Calculated properties

formula, symmetry, theory, ρ(300 K) for 8 nm × 8 nm wire [μΩ·cm]
SrCuSbF, "P4/nmm, no. 129", GGA-PBEsol, 36.4
Ta2BSe2, "P-3m1, no. 164", GGA-PBEsol, 50.6
CaYSi2, "Amm2, no. 38", GGA-PBEsol, 21.4
AlB2-type BaGa2, P6/mmm, GGA-PBEsol, 118.9
Nb2C (diniobium carbide), "P-3m1, no. 164", GGA-PBEsol, 62.0
ZrSnTe, "P4/nmm, no. 129", GGA-PBEsol, 64.4
TaSiAs, P4/nmm, GGA-PBEsol, 54.3
MgRuGe, I4mm, GGA-PBEsol, 97.1